Simulation summary

r2SCAN on HSE06 geometries run on wurtzite gallium nitride, Zn–In complex (Zn_Ga–In_Ga), charge 0, spin 1/2, about Cs symmetry, nucleus: Ga with 4 N at 1.91 to 1.95 Å, 3.8 Å from the atom with the most spin, mean of 2 alike finished: nuclear quadrupole coupling constant (NQCC) of gallium-69 = -8.05 MHz, spin-up minus spin-down electron count in the atom's Voronoi cell = -0.002 electrons
HSE run on beta-gallium(III) oxide (C2/m), vacancy–Sn complex (V_Ga–Sn_Ga), charge 0, spin 1, on the Ga site with 4 O at a mean 1.84 Å and the Ga site with 4 O at a mean 1.84 Å, about C2h symmetry, nucleus: Ga with 4 O at 1.83 to 1.88 Å, 3.27 Å from the atom with the most spin, mean of 4 alike finished: nuclear quadrupole coupling constant (NQCC) of gallium-69 = 15.1 MHz, asymmetry parameter η = 0.48, spin-up minus spin-down electron count in the atom's Voronoi cell = -0.001 electrons